DFT results

| crystal | symmetry | system | method | remark | result |
|---|---|---|---|---|---|
| monoclinic In₄N₃Sb | Pm, no. 6 | - | GGA-PBEsol | without LO-TO splitting | maximum zone-center phonon frequency (no LO-TO splitting) 514 cm-1 |
| orthorhombic CaCu₂O₃ | Cmmm, no. 65 | - | MACE-MPA-0 (machine-learned potential) | - | bulk elastic modulus 102 GPa |
| rhombohedral Se₃SiZn | R3̄, no. 148 | - | rVV10 | - | bulk elastic modulus 43 GPa |
| rhombohedral ordered PbSnS₁.₅Se₀.₅ | R3̄m, no. 166 | - | PET-OMAD-S (machine-learned potential) | - | C44 45.69 GPa; Hill-averaged Poisson ratio 0.299; isotropic aggregate VP 3.551 km s⁻¹; aggregate shear-wave velocity VS 1.901 km s⁻¹; ΘD (elastic) 215.2 K |
| trigonal AlAs₃Ga₂ | P3m1, no. 156 | - | GFN1-xTB (tight binding) | without LO-TO splitting | maximum zone-center phonon frequency (no LO-TO splitting) 344 cm-1 |
| rhombohedral As₇BGa₅In | R3m, no. 160 | +3% [0001] uniaxial strain | PET-OMAD-S+D3(BJ) (machine-learned potential) | - | energy relative to the unstrained structure 7.987 meV atom⁻¹; uniaxial stress (tension positive) 3.943 GPa |
| monoclinic Ba₄CuFeO₆ | C2/m, no. 12 | - | GGA-PBEsol | doubtful | directionally averaged hole effective mass (harmonic mean) 1.545 mₑ |
| monoclinic MoNb₂S₅Se | Cm, no. 8 | - | LDA | - | D(E) averaged from about 0.2 eV below to about 0.2 eV above EF 0.361 states/eV per atom |
| tetragonal Ba₂O₄Ta | I4/mmm, no. 139 | at 6 GPa | r²SCAN+D3(BJ) | - | volume per atom 15.2 Å³ per atom |
| trigonal Cu₂In₃ | P3̄m1, no. 164 | - | r²SCAN | - | formation enthalpy 0.01 eV/atom |
| rhombohedral perovskite KNbO₃ | - | +1.5% [11̄00] uniaxial strain | HSEsol | - | theoretical band gap Eg 3.32 eV |
| trigonal ordered Mg₀.₂₅Cd₀.₇₅S₀.₅Te₀.₅ | P3m1, no. 156 | - | MACE-MPA-0 (machine-learned potential) | - | C44 12.57 GPa; Hill-averaged Poisson ratio 0.345; isotropic aggregate VP 3.583 km s⁻¹; aggregate shear-wave velocity VS 1.744 km s⁻¹; ΘD (elastic) 185.8 K |